Simulation summary

a-SiO2 with an OH site density of 4.1 sites/nm², reaction O-[C3H9Si]* + Ru(EtCp)(dmpd) → O-Ru(EtCp)* + [C3H9Si]dmpd (Ru(EtCp)(dmpd) = (2,4-dimethylpentadienyl)(ethylcyclopentadienyl)ruthenium) at a full inhibitor layer of (dimethylamino)trimethylsilane (bound by SiMe3(NMe2) + H* → SiC3H9* + C2H7N; 2.8 per nm²), less one molecule per cell,, supercell area 1.45 nm², p_gas = 10 Pa by transition-state theory on ωB97M-V//r2SCAN+rVV10 (remark: not checked against measurements; a higher saddle may lie on the way; from a constrained structure, not a true saddle; one patch of a glass that a learned potential made; the slab has a lower form; with estimated vibrations) -> lg(k/s⁻¹) for the reaction starting from the adsorbed state, 250 °C -13.6
amorphous Si3N4 with surface densities of 4.3 NH2 and 4.3 NH per nm², reaction N-H* + MoO2Cl2 → N-MoO2Cl* + HCl at a full inhibitor layer of pivalic acid (bound by tBuCOOH + NH2* → C5H9O2* + NH3; 3.4 per nm²), supercell area 1.16 nm², p_gas = 10 Pa by transition-state theory on rev-vdW-DF2//r2SCAN+rVV10 (remark: not checked against measurements; from a constrained structure, not a true saddle; its edge-sharing tetrahedra may be unusually reactive; one patch of a glass that a learned potential made; the slab has a lower form; with estimated vibrations) -> lg(k/s⁻¹) for the reaction starting from the adsorbed state, 400 °C -13.9
Ru(0001) (clean surface), reaction Hf(NMe2)4 → Hf(NMe2)3* + NMe2* (Hf(NMe2)4 = tetrakis(dimethylamido)hafnium) at a full inhibitor layer of N,N-dimethylaniline (bound by PhNMe2 → C8H10N* + ½ H2; 1.9 per nm²), supercell area 1.57 nm², p_gas = 10 Pa by transition-state theory on optB88-vdW//r2SCAN+rVV10 (remark: not checked against measurements; from a constrained structure, not a true saddle; the inhibitors move aside, over an unknown barrier; with estimated vibrations) -> lg(k/s⁻¹) for the reaction starting from the adsorbed state, 250 °C -13.6
a-Al2O3 with an OH site density of 7.2 sites/nm², reaction Mo(CO)6 → Mo(CO)5* + CO at a full inhibitor layer of acetylacetone (enol) (bound by Hacac + OH* → C5H7O2* + H2O; 3.6 per nm²), less one molecule per cell,, supercell area 1.11 nm², p_gas = 10 Pa by transition-state theory on HSE06-D3(BJ)//r2SCAN+rVV10 (remark: not checked against measurements; one patch of a glass that a learned potential made; the slab has a lower form; with estimated vibrations) -> lg(k/s⁻¹) for the reaction starting from the adsorbed state, 250 °C -4.1
a-HfO2 with an OH site density of 6.7 sites/nm², reaction O-H* + HfCp(NMe2)3 → O-Hf(C5H5)(NMe2)2* + HNMe2 (HfCp(NMe2)3 = (cyclopentadienyl)tris(dimethylamido)hafnium) at a full inhibitor layer of butylamine (bound by BuNH2 + OH* → C4H10N* + H2O; 4.2 per nm²), supercell area 1.19 nm², p_gas = 10 Pa by transition-state theory on rev-vdW-DF2//r2SCAN+rVV10 (remark: not checked against measurements; a higher saddle may lie on the way; from a constrained structure, not a true saddle; one patch of a glass that a learned potential made; the true top may be higher; with estimated vibrations) -> lg(k/s⁻¹) for the reaction starting from the adsorbed state, 250 °C -22.5
W(110) (clean surface), reaction Hf(NMe2)4 → Hf(NMe2)3* + NMe2* (Hf(NMe2)4 = tetrakis(dimethylamido)hafnium) at a full inhibitor layer of methoxytrimethylsilane (bound by SiMe3(OMe) → SiC4H11O* + ½ H2; 2.7 per nm²), supercell area 1.48 nm², p_gas = 10 Pa by transition-state theory on rev-vdW-DF2//r2SCAN+rVV10 (remark: not checked against measurements; the inhibitors move aside, over an unknown barrier; with estimated vibrations) -> lg(k/s⁻¹) for the reaction starting from the adsorbed state, 250 °C -13.6